Simulation summary

According to DFT-PBEsol, the band of the Si-O stretch of OH bonded to Si (mixed with the bend of OH bonded to Si; motion of the slab's own bonds; the higher in wavenumber of 2 such; one mode per cell) at the reacting site before the step Zr-O-H* + Hf(NMe2)4 → Zr-O-Hf(NMe2)3* + HNMe2 (earlier: ZrCl4 binds at O-H and loses Cl as HCl, then H2O replaces the grafted group's Cl with OH, releasing HCl (three times)) on α-cristobalite SiO2(101) with 4.9 single silanols per nm² (1.6 nm² cell) has a d_avg of the bonds involved in the stretching mode of 1.621 angstrom.